Computed values

In2ZrSe3 (P21/m, no. 11), start: HSE06 by G₀W₀@HSE06 (with r2SCAN's spin-orbit coupling added) → minimum direct G0W0 band gap with spin-orbit coupling (HSE06 starting point) 0.70 eV, minimum direct gap minus fundamental gap (G0W0 on HSE06, with spin-orbit coupling) 0.12 eV